With r²SCAN, we obtain for TiReP (Pnma) (no spin) a bulk modulus of 238 GPa.

Calculations on TaSbIF7 (P2_1) with r²SCAN+rVV10 yield a formation energy of -2.78 eV/atom.

With r²SCAN0, we obtain for NaLi3Cl4 (Pm-3m) a volume of 18.1 Å³/atom.

Calculations on KBF2(OH)2 (Cc) with r²SCAN+rVV10 yield a formation energy of -2.27 eV/atom.

Calculations on BaSrO2 (P4/mmm) with r²SCANh yield a calculated band gap of 3.37 eV.

Calculations on LiSiB (F-43m) with HSE yield a formation energy of 0.24 eV/atom.

With r²SCAN, we obtain for TbPtAs (P63mc) a volume of 20.3 Å³/atom.

With r²SCAN+U, we obtain for Rb2LiFeF6 (P4/mmm) a calculated least direct gap of 1.81 eV.

Calculations on KMg2InCl6 (Pmn2_1) with r²SCAN yield a density of 2.83 g/cm³, an energy above competing phases of 17 meV/atom and a cohesive energy of 3.39 eV/atom.

With r²SCAN, we obtain for simple hexagonal tin a calculated band gap of 0.00 eV. In experiments on Sn (α (gray tin), Fd-3m), the band gap is 0.0 eV (zero-gap).

With r²SCAN+D4, we obtain for AsPS2Br4 (P1) a volume of 33.1 Å³/atom.

Calculations on LuAu2Cd (Fm-3m) with r²SCAN yield a volume of 20.0 Å³/atom.

Calculations on seleninyl bromide (P2_12_12_1) with r²SCAN+D4 yield a formation energy of -0.34 eV/atom. Experimentally, SeOBr2 (phase not stated) has a formation enthalpy of -140 kJ/mol (298.15 K).

Calculations on Ni9O10 (P-1) with r²SCAN+U yield a density of 6.40 g/cm³.

With r²SCAN, we obtain for U3PN4 (R-3m) a calculated band gap of 0.00 eV.

Calculations on BaPtSn2Sb (I4mm) with r²SCAN yield a volume of 27.4 Å³/atom.